At the r²SCAN level, AgCl in R3m shows a calculated maximum bandgap in the neighbourhood of the Fermi energy of 1.644 eV and a calculated occupied-unoccupied gap of 1.644 eV. Measurements on AgCl (Fm-3m) find a band gap of 3.25 eV (0 K, indirect).

According to r²SCAN, Hg substituting for Al in ZrAgAl in P63/mmc (1 in 12) has a substitution energy E_sub of 0.58 eV.

According to r²SCAN, a Cd substitutional on Si (Cd_Si) in eulytine (Bi4Si3O12) (1 in 6) has a total spin moment ms of the cell of 2 μ_B and a maximum local spin moment of 0.136 μ_B.

According to HSE06, a (010) slab of Hf3PTe3 in P2_1/m (9.6 Å film) has a calculated band gap of 0.00 eV.

According to MS1, In2Ga2AsSb3 in Pm has a calculated occupied-unoccupied gap of 0.000 eV.

At the r2SCAN+rVV10 level, Sb on a lattice site (Sb_Au) in bcc Au (1 in 32) shows a D(E) averaged from about 0.4 eV below to about 0.4 eV above EF of 0.284 states/eV per atom.

At the r2SCAN+rVV10 level, a (11-20) slab of BeZn3Se4 in R3m (3.9 Å film) shows an EA of 2.97 eV.

At the HSE06 level, the (110) surface of HgGeSe in Pmn21 (9.9 Å film) shows a VBM depth below vacuum of 4.86 eV.

According to EAM (force field), Fe2Co5Pt in R3m has an elastic stiffness c44 of 47.02 GPa and a Hill-averaged Poisson ratio of 0.364.

At the HSE06 level, PtNi5Al6 in P4/mmm shows a D(E) averaged from about 0.4 eV below to about 0.4 eV above EF of 0.292 states/eV per atom.

According to DD-r2SCANH, a Co substitutional on In (Co_In) in monoclinic In2Ge2O7 (1 in 6) (remark: doubtful: the run may have ended in a false, metastable or unconverged electronic or spin state) has a calculated maximum bandgap in the neighbourhood of the Fermi energy of 4.596 eV, a calculated occupied-unoccupied gap of 4.596 eV, a total spin moment ms of the cell of 4 μ_B and a maximum local spin moment of 3.284 μ_B. Measurements on undoped In2Ge2O7 (C2/m) find a band gap of 4.43 eV.

According to r²SCAN, a (110) slab of BaPt2Sb2 in C2/m (9.5 Å film) has a surface energy σ of 0.62 J m-2.

At the HSE06 level, YCoRhB2C in I-4m2 (remark: doubtful: the average over energy may be far from the value at the Fermi level itself, and can even change the other way) shows a D(E) averaged from about 0.4 eV below to about 0.4 eV above EF of 0.297 states/eV per atom.

At the v2-sregTM level, MoCo3Al2 in P4/mmm shows a D(E) averaged from about 0.2 eV below to about 0.2 eV above EF of 0.449 states/eV per atom.

At the SOGGA level, TiMo2AlC2 in P63/mmc shows a D(E) averaged from about 0.4 eV below to about 0.4 eV above EF of 0.442 states/eV per atom.

At the SOGGA level, a Sr substitutional on La (Sr_La) in LaPdGa5 in P4/mmm (1 in 4) shows a D(E) averaged from about 0.4 eV below to about 0.4 eV above EF of 0.409 states/eV per atom.